First-principles data

TlHfS2Cl(100) surface [P21/m, #11], 16.0 Å thick layer
functional: r2SCAN
computed smallest direct gap: 1.978 eV